Calculated properties

crystal; space group; functional; volumetric mass density [g cm⁻³]; mean distance to the closest neighbouring atom [Å]; unit-cell edge length a [Å]; average distance from the In site to its 8 nearest neighbors [Å]
Mg4Hf4Cu3AgIn4; P-43m; r2SCAN; 8.583; 2.888; 6.720; 2.910